C4H6O2Te2 (space group P-1) | r²SCAN+D3(BJ) | wavenumber of the lowest-lying optical phonon at the Brillouin zone centre (negative if imaginary) 37.82 1/cm